* CdAs2 (space group I4122): rev-vdW-DF2 computed energy gap between occupied and unoccupied states 0.152 eV
* L12 Pt3Ag, substitutional Sn on the Ag site, 1 in 8: mBEEF (remark: doubtful: it includes the strain energy of another functional's geometry) substitution energy E_sub -1.75 eV
* YNiAu (space group P21/c), (001) surface, 13.7 Å film: HSE12s (remark: doubtful: it includes the strain energy of another functional's geometry) surface energy γ 1.38 J m⁻²
* tetragonal BaYBi(100) surface (space group #139), 9.8 Å film: r²SCAN workfunction 2.93 eV
* BaPdRhGe2 (space group I-4m2), Au substituting for Pd, 1 in 5: GGA-PBEsol DOS near EF (about ±0.4 eV) 0.669 states/eV per atom
* KCeSe4 (space group P4/nbm): GGA-PBEsol electron spin polarization in an energy window around EF 62.77 %, largest single-site spin moment (m_max) 0.733 Bohr magnetons
* Mg2ZnO3 (space group Ama2), neutral Mg interstitial, 24-atom cell, from the pure elements: r2SCAN+D4 (remark: doubtful: it includes the strain energy of another functional's geometry) defect formation energy -1.16 eV
* Sn2Ge2SSe7 (space group P3m1), neutral Sn interstitial, 36-atom cell: rev-vdW-DF2 DOS near EF (about ±0.4 eV) 0.338 states/eV per atom
* rhombohedral BaSrCuGe(11-20) surface (space group #160), 4.3 Å film: PET-OMAD-S (machine-learned potential) surface energy γ 0.57 J m⁻²
* PtPdNi4 (space group F-43m), neutral Pd vacancy, 24-atom cell: r²SCAN (remark: doubtful: the result may have an error that comes from the set-up or the analysis) mean outward relaxation of the nearest neighbours around the defect -0.040 Å
* cubic GaN, substitutional vanadium on the Ga site, 1 in 16: HSE computed energy gap between occupied and unoccupied states 2.106 eV, total magnetization of the cell 2 Bohr magnetons, largest single-site spin moment (m_max) 1.846 Bohr magnetons
* orthorhombic AgSbS2(100) surface (space group #62), 15.4 Å film: GGA-PBEsol electron affinity (EA) 4.66 eV
* tetragonal Na2H4AlO4Cl (space group #129), neutral Al vacancy, 48-atom cell, from the pure elements: HSE (remark: doubtful: it includes the strain energy of another functional's geometry) defect formation energy 9.00 eV
* hexagonal Y3FeAl3Sn2(10-10) surface (space group #189), 6.2 Å film: HSEsol DOS near EF (about ±0.2 eV) 0.525 states/eV per atom
* rhombohedral TaS2 (space group #166): OFR2 DOS near EF (about ±0.4 eV) 0.474 states/eV per atom
* orthorhombic Ag3GaAl2(010) surface (space group #59), 17.5 Å film: optB86b-vdW (remark: doubtful) DOS near EF (about ±0.2 eV) 0.258 states/eV per atom